| Compound | Symmetry | Theory | Remark | Formation energy from the elements [eV per atom] |
|---|---|---|---|---|
| AgLuS₂ | R-3m | r²SCAN | - | -1.51 |
| N₅Sn₄ | C2/m | r²SCAN | - | 0.37 |
| F₂O₃S₂Sn | P3₁21 | TM | doubtful: it includes the strain energy of another functional's geometry | -1.20 |
| AsZn₄ | Pm-3m | HSE | doubtful: it includes the strain energy of another functional's geometry | 0.46 |
| CdSe₄W | P2/c | PET-OMat-S (machine-learned potential) | - | -0.22 |
| LaSbO4 | I41/a | MACE-MPA-0 (machine-learned potential) | - | -2.50 |
| BiSe₃Si | R-3 | LDA | - | -0.38 |
| KIn3I4 | Cmmm | HSE | - | -0.84 |
| C₂N₂Se₃ | Pnma | r2SCAN+D4 | doubtful: it includes the strain energy of another functional's geometry | 0.44 |
| Pt₂TaW₃ | Cmmm | HSE | - | -0.20 |
| Cs₂Li₄O₆U | P-3m1 | GAM | - | -1.85 |
| mu-Co₆Nb₇ | - | GAM | - | -0.03 |